Calculated properties

Q: What does B3PW91 give for NaCaCoH₆ (space group F4̄3m, #216) (constrained to the NaSrCoH₆ lattice)?
A: The calculated VBM–CBM gap is 4.52 eV.